First-principles data

DFT (r2SCAN) gives Li₂CN₂ (I4/mmm) an average surface energy of the equilibrium crystal shape of 0.37 J/m2, a surface area fraction of the dominant form on the equilibrium crystal shape of 100 %, a flatness of the Wulff construction of 1, an equilibrium crystal shape (ECS) elongation of 1.68, a sphericity of the Wulff shape of 0.80 and a formation energy at a particle size of 5 nm of -0.725 eV atom⁻¹.
DFT (r2SCAN) gives Eu₂OF₂ (P3̄m1) (face: (0 0 1)) an average surface energy of the equilibrium crystal shape of 0.47 J/m2, a surface area fraction of the dominant form on the equilibrium crystal shape of 58 %, a flatness of the Wulff construction of 1.42, an equilibrium crystal shape (ECS) elongation of 1, a sphericity of the Wulff shape of 0.87 and a formation energy at a particle size of 5 nm of -3.520 eV atom⁻¹.
DFT (r2SCAN) predicts that R-Nb₂O₅ (C2/m) has an average surface energy of the equilibrium crystal shape of 0.68 J/m2, a surface area fraction of the dominant form on the equilibrium crystal shape of 35 %, a flatness of the Wulff construction of 1.29, an equilibrium crystal shape (ECS) elongation of 1.29, a sphericity of the Wulff shape of 0.87 and a formation energy at a particle size of 5 nm of -2.798 eV atom⁻¹.
r²SCAN+rVV10 predicts that Na₂BaSnTe₄ (I4̄2m) (face: (0 0 1)) has an average surface energy of the equilibrium crystal shape of 0.41 J/m2, a surface area fraction of the dominant form on the equilibrium crystal shape of 33 %, a flatness of the Wulff construction of 1.01, an equilibrium crystal shape (ECS) elongation of 1, a sphericity of the Wulff shape of 0.94 and a formation energy at a particle size of 5 nm of -0.949 eV atom⁻¹.
DFT (r2SCAN) gives Ca₂MnIrSi₂ (P4̄m2) an average surface energy of the equilibrium crystal shape of 0.84 J/m2, a surface area fraction of the dominant form on the equilibrium crystal shape of 48 %, a flatness of the Wulff construction of 2.23, an equilibrium crystal shape (ECS) elongation of 1, a sphericity of the Wulff shape of 0.84 and a formation energy at a particle size of 5 nm of -0.522 eV atom⁻¹.
r²SCAN+rVV10 gives Li₃PO₄ (P6₃mc) an average surface energy of the equilibrium crystal shape of 0.73 J/m2, a surface area fraction of the dominant form on the equilibrium crystal shape of 59 %, a flatness of the Wulff construction of 1, an equilibrium crystal shape (ECS) elongation of 1.93, a sphericity of the Wulff shape of 0.84 and a formation energy at a particle size of 5 nm of -2.540 eV atom⁻¹.
DFT (r2SCAN) predicts that Mo₂SbS₂ (P2₁/m) has an average surface energy of the equilibrium crystal shape of 0.66 J/m2, a surface area fraction of the dominant form on the equilibrium crystal shape of 49 %, a flatness of the Wulff construction of 1.87, an equilibrium crystal shape (ECS) elongation of 1.2, a sphericity of the Wulff shape of 0.80 and a formation energy at a particle size of 5 nm of -0.488 eV atom⁻¹.
DFT (r2SCAN) gives Hg₂Zr₅N₄ (P3̄m1) an average surface energy of the equilibrium crystal shape of 1.16 J/m2, a surface area fraction of the dominant form on the equilibrium crystal shape of 64 %, a flatness of the Wulff construction of 1.57, an equilibrium crystal shape (ECS) elongation of 1 and a formation energy at a particle size of 5 nm of -1.304 eV atom⁻¹.
DFT (r2SCAN) predicts that Ba₂Ca₂Hf₂O₇(O₂) (P2₁) has an average surface energy of the equilibrium crystal shape of 0.73 J/m2, a surface area fraction of the dominant form on the equilibrium crystal shape of 51 %, a flatness of the Wulff construction of 1.88 and a formation energy at a particle size of 5 nm of -3.096 eV atom⁻¹.
DFT (r2SCAN) gives BaO (P6₃/mmc) an average surface energy of the equilibrium crystal shape of 0.67 J/m2, a flatness of the Wulff construction of 1, an equilibrium crystal shape (ECS) elongation of 1.2, a sphericity of the Wulff shape of 0.95 and a formation energy at a particle size of 5 nm of -2.637 eV atom⁻¹.
DFT (r2SCAN) predicts that SiS2 (I212121) has an average surface energy of the equilibrium crystal shape of 0.53 J/m2, a surface area fraction of the dominant form on the equilibrium crystal shape of 41 %, a flatness of the Wulff construction of 1.68, an equilibrium crystal shape (ECS) elongation of 1.12 and a formation energy at a particle size of 5 nm of -0.602 eV atom⁻¹.
DFT (r2SCAN) gives Pd3H2 (P-3m1) (face: (0 0 1)) an average surface energy of the equilibrium crystal shape of 0.89 J/m2, a surface area fraction of the dominant form on the equilibrium crystal shape of 51 %, a flatness of the Wulff construction of 1.56, an equilibrium crystal shape (ECS) elongation of 1, a sphericity of the Wulff shape of 0.87 and a formation energy at a particle size of 5 nm of 0.033 eV atom⁻¹.
DFT (r2SCAN) gives Tb2AlC2H (R-3m) an average surface energy of the equilibrium crystal shape of 0.81 J/m2, a surface area fraction of the dominant form on the equilibrium crystal shape of 53 %, a flatness of the Wulff construction of 2.23, an equilibrium crystal shape (ECS) elongation of 1, a sphericity of the Wulff shape of 0.76 and a formation energy at a particle size of 5 nm of -0.431 eV atom⁻¹.
DFT (r2SCAN) predicts that Ti₂Hg₂N (P3̄m1) has an average surface energy of the equilibrium crystal shape of 1.11 J/m2, a surface area fraction of the dominant form on the equilibrium crystal shape of 40 %, a flatness of the Wulff construction of 1.23, an equilibrium crystal shape (ECS) elongation of 1, a sphericity of the Wulff shape of 0.89 and a formation energy at a particle size of 5 nm of -0.752 eV atom⁻¹.
DFT (r2SCAN) predicts that InHfS₂ (R3̄m) has an average surface energy of the equilibrium crystal shape of 0.27 J/m2, a surface area fraction of the dominant form on the equilibrium crystal shape of 47 %, a flatness of the Wulff construction of 2.48, an equilibrium crystal shape (ECS) elongation of 1 and a formation energy at a particle size of 5 nm of -1.238 eV atom⁻¹.
DFT (r2SCAN) predicts that Chevrel-phase SnMo₆Se₈ has an average surface energy of the equilibrium crystal shape of 0.35 J/m2, a surface area fraction of the dominant form on the equilibrium crystal shape of 67 %, a flatness of the Wulff construction of 1, an equilibrium crystal shape (ECS) elongation of 1, a sphericity of the Wulff shape of 0.89 and a formation energy at a particle size of 5 nm of -0.509 eV atom⁻¹.